Compound, Space group, Theory, Volume [Å³ per atom]
TlBa2PuO6, C2/m, r2SCAN+U, 18.1
CsCaInCl₆, P312, r2SCAN+rVV10, 34.3